Calculated properties

Task: estimate the HSE06 result for a Pt atom occupying a Fe lattice site (Pt_Fe) in L12 FePd₃ (1 in every 8 substituted) (remark: doubtful: it includes the strain energy of another functional's geometry).
Answer: ΔE_sub 0.98 eV

Q: What does PBEsol give for a Cu atom occupying a Pd lattice site (Cu_Pd) in PdAu₃Ag₅Sn₃ (P3m1, trigonal) (1 in every 4 substituted)?
A: The ΔE_sub is 0.78 eV.

Q: What does SevenNet-0 (machine-learned potential) give for a Sb atom occupying a Sn lattice site (Sb_Sn) in SrIn₂SnO₆ (R3, rhombohedral) (1 in every 4 substituted)?
A: The ΔE_sub is 0.66 eV.

Q: What does PET-MAD-S 1.6 (machine-learned potential) give for a Ba atom occupying a Sr lattice site (Ba_Sr) in SrPd₂Ga₅ (Immm, orthorhombic) (1 in every 4 substituted)?
A: The ΔE_sub is -0.02 eV.